SrHgRuO5 [#176] / r2SCAN / m*h,∥c: 46 mₑ
RaMg2S3 [#71] / r2SCAN / hole effective mass along b: 0.34 mₑ / m*h,∥c: 0.94 mₑ / mh* along a: 1.2 mₑ